With Boltzmann equation in the hybrid HSE06, we obtain for orthorhombic calcium scandium oxide (CaSc2O4) [Pnma, No. 62] a wave-like tunneling fraction of κ_L at room temperature from the Boltzmann transport equation with HSE06 of 10.29 %, a highest-to-lowest directional ratio of lattice thermal conductivity κ_l at room temperature obtained by solving the BTE with HSE06 of 2.39, a κ_L along the lowest-κ_L direction (HSE06, 300 K) of 4.64 W m⁻¹ K⁻¹, an average fractional linewidth Γ/ω at room temperature from the HSE06 phonon BTE of 1.92 % and a mean phonon thermal conductivity at room temperature from Boltzmann transport with the HSE06 hybrid functional of 6.80 W m⁻¹ K⁻¹.
Calculations on tetragonal silver aluminum ditelluride (AgAlTe2) [I-42d, No. 122] (temperature: 300, mass of: Ag, mass: 63.5) with Boltzmann equation in r²SCAN, with Ag's mass set to 63.5 yield a coherence fraction κ_C/(κ_P + κ_C) at room temperature from r2SCAN BTE calculations with one element's mass modified of 3.71 %, a four-phonon contribution to the total scattering rate of heat-carrying phonons at room temperature with one element's mass modified (BTE, r2SCAN) of 27.1 %, a Λ_50 at room temperature (phonon BTE, r2SCAN, mass of one element changed) of 59.7 nm, a κ_ph,a (300 K, r2SCAN BTE, modified mass for one atomic species) of 2.43 W m⁻¹ K⁻¹, a b-axis lattice thermal conductivity at room temperature (BTE, r2SCAN) with the atomic mass of one element changed of 2.43 W m⁻¹ K⁻¹ and a c-axis lattice thermal conductivity at room temperature from the Boltzmann transport equation in r2SCAN with the atomic mass of one element altered of 2.17 W m⁻¹ K⁻¹.
Calculations on Tm-123 (thulium barium copper oxide) (wavelength: 555, thickness: 200) with PBEsol, for the best-conducting or the mean polarisation (remark: above a zero of ε1 at 2.19 eV that is too damped to count) yield a lowest plasmon energy for the most conductive or the average polarisation of 18.45 eV.
With AMSET without the carriers' screening of phonons (r²SCAN's bands fitted to HSE06's, with spin-orbit coupling), we obtain for hexagonal In4Se3S [P6_3mc, No. 186] a ratio of POP to total scattering rate for electrons in the pristine crystal at T = 600 K of 95 %, an n-type power factor anisotropy at 600 K (AMSET, best-axis peak over worst-axis value at the same doping) of 1.0, a maximum n-type power factor along the best axis at 600 K (AMSET) of 4.7 μW/(cm K²), a σ (AMSET, n_e = 10¹⁹ cm⁻³, T = 600 K) of 189 S/cm and a μ_n from AMSET at 600 K and 10¹⁹ electrons/cm³ of 118 cm2/V·s.
Calculations on orthorhombic Sc4GeTe3 [Cmmm, No. 65] with DFT-PBEsol yield a B_0 of 72 GPa.
In the lab, Al2S3 (α, P61) shows a band gap of 4.1 eV (300 K). In the lab, Al2S3 (β, P63mc) shows a density of 2.47 g/cm³. Calculations on monoclinic dialuminum trisulfide (Al2S3) [Cc, No. 9] (ISPIN = 1) with HSEsol yield a computed direct band gap of 3.43 eV and a volumetric mass density of 2.36 g cm⁻³.
Calculations on zinc-blende MnN [F-43m] with DFT-PBEsol yield an atomic volume of 9.3 Å³/atom.
Calculations on a cubic In4SbP3(331) slab [P-43m, No. 215] with r²SCAN+rVV10 (remark: may be polar) yield a γ_surf of 0.86 J/m2.
With DFT-r2SCAN, we obtain for a rock-salt lanthanum monoselenide(100) slab [Fm-3m, No. 225] a γ_surf of 0.54 J/m2.
With DFT-r2SCAN, we obtain for triclinic NaC10NF14 [P-1, No. 2] a volumetric mass density of 2.20 g cm⁻³, an energy relative to competing phases of 296 meV/atom and a crystal binding energy relative to isolated atoms of 4.81 eV/atom.
With r²SCANh, we obtain for SrSc2Te4 [Pnma] a computed band gap of 1.24 eV.
With DFT-HSE06, we obtain for baddeleyite-type NbON [P21/c] (temperature: 300) a lattice thermal cond. κ_latt ∥ c (T = 300 K, HSE06, Boltzmann eq.) of 20.23 W m⁻¹ K⁻¹.